Formula  Case  Theory  Remark  E(+2/+1) − E_V in terms of the 4H-SiC valence band edge [eV]
O vacancy with added 2 H near the interface of nitrided SiO2 on the polar faces of 4H-SiC  0.9 Å into the amorphous SiO2 from interface 1, the Si face, (0001), of 4H-SiC against nitrided SiO2  HSE06 hybrid DFT  one site in one model; a metastable level; this method missed its lab check  1.59